PbFCl-type calcium fluorobromide by HSE06 -> calculated direct gap E$_{g}$^dir 6.61 eV
Cu$_{3}$PSe$_{2}$S$_{2}$ (space group Pmn2$_{1}$) by r2SCAN -> ΔH$_{f}$ -0.27 eV/atom
TiGeTe4 (space group P2/m) by r2SCAN+rVV10 -> shear modulus of elasticity 14 GPa, tensile modulus 36 GPa
Ba2Sc2O5 (space group Pbam) by r2SCAN -> net magnetic moment μ 0.00 μ_B/atom
TlCu$_{2}$Gd$_{2}$ (space group P4/mbm) by r2SCAN -> net magnetic moment μ 3.06 μ_B/atom
Sc6As5Te (space group C2/m) by r2SCAN -> ρ 5.02 g/cm^3, energy above the lowest-energy combination of other phases 14 meV per atom, cohesive energy (E$_{coh}$) 4.97 eV/atom, N(E$_{F}$) 0.20 per eV per atom
Ti$_{4}$CN$_{3}$ (space group I4/mmm) by r2SCAN -> ΔH$_{f}$ -1.73 eV/atom
Pt3Si (space group C2/m), (110) surface by RPBE -> energy of hydrogen adsorption with the revised Perdew–Burke–Ernzerhof (RPBE) functional -0.421 eV, RPBE-calculated adsorption energy E$_{ads}$ for CO -1.57 eV, RPBE adsorption energy of H relative to that of CO 1.15 eV
calcium tungstate (CaWO$_{4}$) (space group I4$_{1}$/a) by r2SCAN+rVV10 -> net magnetic moment μ 0.00 μ_B/atom
ordered Hf$_{0.9375}$Zr$_{0.0625}$O$_{2}$ (space group P1) by r2SCAN -> shear modulus of elasticity 103 GPa, tensile modulus 264 GPa
Ga$_{2}$SiTe (space group I$\bar{4}$2d), I interstitial by r2SCAN+rVV10 -> effective volume of one added iodine atom 38.0 Å³, total magnetic moment of the cell with one extra I atom relative to the pristine cell 0.94 μB
RhLaC$_{2}$(113) surface (space group P4$_{1}$) by r2SCAN -> γ$_{surf}$ 1.37 J/m²
AlGeTe$_{3}$ (space group P$\bar{3}$1m) by r2SCAN+rVV10 -> volume 29.9 Å3/atom
Al$_{3}$Fe$_{4}$Mn (space group P4/mmm) by r2SCAN -> ρ 5.82 g/cm^3, energy above the lowest-energy combination of other phases 107 meV per atom, cohesive energy (E$_{coh}$) 4.23 eV/atom, N(E$_{F}$) 0.46 per eV per atom
HgAu$_{2}$Eu(110) surface (space group Cmcm) by RPBE (remark: relaxed again to a volume 8% larger than its try's) -> energy of hydrogen adsorption with the revised Perdew–Burke–Ernzerhof (RPBE) functional 0.39 eV
Cu$_{2}$GeTe$_{2}$S (space group Cc) by r2SCAN -> volume 23.8 Å3/atom